## BaIn2Se4 in Fddd, No. 70
r2SCAN+rVV10 shifted to the HSE06 gap results
static refractive index n(0): 2.43
ion-clamped dielectric constant: 5.90
real refractive index (589 nm): 2.62
long-wavelength refractive-index anisotropy: 0.178
Δn at 589 nm: 0.236
optical absorption edge at 1 μm⁻¹ (direct transitions only): 2.70 eV

## La2GeSi2 in C2/m, No. 12
r²SCAN results
real permittivity ε′ at 633 nm: -2.3
imaginary part of the dielectric function at 633 nm: 18

## Na2LiTlCl6 in R3
r2SCAN+rVV10 results
average volume per atom: 25 A^3/atom

## Ti2CrIr2CuAl2 in P-4m2, No. 115
r²SCAN results
E_f: -0.7 eV atom⁻¹

## Li2NpBr6 in P-31c, No. 163
r2SCAN+rVV10 results
energy above the hull (EAH): 0.0 meV atom⁻¹
atomization energy per atom: 3.59 eV atom⁻¹
mass per unit volume: 4.79 g/cm^3
E_form (SOC): -1.691 eV atom⁻¹

## Sm2Ir3Ge5 in Ibam, No. 72
r²SCAN results
⟨ε_2^inter⟩ (800–2500 nm): 27

## Fr2LiAl3F12 in R-3m, No. 166
r²SCAN results
energy above the hull (EAH): 0.0 meV atom⁻¹
mass per unit volume: 5.06 g/cm^3
E_form (SOC): -3.659 eV atom⁻¹

## C8H17B10NO in P21
HSE06 results
computed minimum direct energy gap: 5.39 eV
computed energy gap including spin-orbit interaction: 5.37 eV

## Rb3DyTm2Te6 in C2/m, No. 12
r2SCAN+rVV10 results
E_f: -1.6 eV atom⁻¹

## TaNb2W in P4/mmm, No. 123
r²SCAN results
average volume per atom: 17 A^3/atom

## Pr3RuI3 in P21/m
r2SCAN+rVV10 results
stiffness coefficient c46: 0.5 GPa

## SrCr6Ge6 in Amm2
r²SCAN results
average volume per atom: 17 A^3/atom

## La2CuNpS5 in Cmc2_1, No. 36
r²SCAN results
density of states at the Fermi energy including spin-orbit interaction: 0.10 per eV per atom

## Sr4CeTh3P8 in R-3m
r2SCAN+rVV10 results
occupation n_5d per Ce atom: 2.2
occupation n_4f per Ce atom: 1.0
band center ε_4f − E_VBM of occupied Ce states: -0.55 eV
occupation n_6d per Th atom: 2.5
occupation n_5f per Th atom: 0.5
band center ε_5f − E_VBM of occupied Th states: -0.82 eV

## FePt9Sn2 in P4/mmm, No. 123
r²SCAN results
density of states at the Fermi energy including spin-orbit interaction: 0.41 per eV per atom

## Cu2Cd Laves phase in P63/mmc
r²SCAN results
E_f: 0.0 eV atom⁻¹
observed: Cu2Cd (MgZn2 type (C14), P63/mmc): formation enthalpy -6.4 kJ/mol (298 K)

## C12H12CaN2O8 in P2_1/c, No. 14
r2SCAN+rVV10 shifted to the HSE06 gap results
refractive index n at 32° from [100] (λ = 589 nm): 1.51
index of refraction for b-polarized light (589 nm): 1.91
refractive index at 589 nm at 37° to the c axis: 2.06

## FrMnHP3O10 in C2, No. 5
r2SCAN+U results
energy above the hull (EAH): 0.0 meV atom⁻¹
mass per unit volume: 3.72 g/cm^3
E_form (SOC): -2.320 eV atom⁻¹

## BaCr2H6 in Cmmm, No. 65
r²SCAN results
energy above the hull (EAH): 16 meV atom⁻¹
atomization energy per atom: 2.84 eV atom⁻¹
mass per unit volume: 3.88 g/cm^3

## Mn21Si2C6 in R3
r²SCAN results
mean net atomic charge of Mn from Bader analysis: 0.46 e
mean net atomic charge of Si from Bader analysis: -0.30 e
mean net atomic charge of C from Bader analysis: -1.50 e

## PdAuSn4 in P4/mmm, No. 123
r²SCAN results
occupation n_5p per Sn atom: 2.5
Sn 5p-band center vs. E_F (occupied states): -3.65 eV

## Y3AgGa3 in C2/m
r²SCAN results
CIELAB lightness L*: 74
CIELAB a*: 1
b* (CIELAB color): 9
CIELAB chroma: 9

## BaCaMg2Ga2 in P-3m1, No. 164
r²SCAN results
average volume per atom: 28 A^3/atom

## Ag2PbSiS4 in I222, No. 23
r²SCAN results
non-SOC r2SCAN band gap: 0.86 eV
observed: Ag2PbSiS4 (orthorhombic): band gap 1.87 eV